When the CoPt3(11-20) surface [No. 166] (film 4.1 angstroms in thickness) is calculated with HSE12s, the calculated bandgap is 0.00 eV.

We ran SG4 on the (11-20) surface of K2MgCoH6 [P-3m1] (8.6 Å film) and found that its vacuum work function is 2.38 eV.

When FeBiO4 [No. 65] is calculated with r²SCAN+rVV10, the average volume per atom is 12.0 Å^3/atom.

We ran HSE06 hybrid DFT on Si substituting for C in Y4CTe2 [P-1] (1 in 5) and found that its average DOS within approximately ±0.4 eV of the Fermi level is 0.451 states/eV per atom.

When a 2D slab of Pt5Se7Te3 [No. 8] (thickness 1 layer) is calculated with HSE06+D3(BJ) (remark: doubtful: this k-mesh is coarse for a metal), the E_vac − E_CBM is 4.45 eV.

We ran QSGW on zinc-blende boron phosphide and found that its calculated bandgap is 1.97 eV. When BP (F-43m) is measured, the band gap is 2.1 eV.

We ran DFT (PBEsol) on VMo4Ir5 [P4/mmm] and found that its lowest optical phonon frequency at Γ (imaginary shown as negative) is 57.21 cm-1.

We ran HSE06 hybrid DFT on the Zn_Ag defect in AgCu6 [No. 139] (1 out of 5) and found that its energy of substitution is -0.50 eV.

We ran PET-OMAD-S+D3(BJ) (machine-learned potential) on a 2D slab of Te2O3F2 [No. 2] (thickness 1 layer) and found that its energy of cleavage is 0.73 J m⁻².

When CaMnRhP2 [No. 119] is calculated with BLYP, the average DOS within approximately ±0.4 eV of the Fermi level is 0.477 states/eV per atom.

When the MnFe3Co(110) surface [No. 44] (film 7.9 angstroms in thickness) is calculated with DFT (PBEsol) (remark: doubtful), the net magnetization is 0.63 μ_B/atom.

When Nb2Ru [P-3m1] is calculated with DFT (PBEsol), the lowest optical phonon frequency at Γ (imaginary shown as negative) is 167.8 cm-1.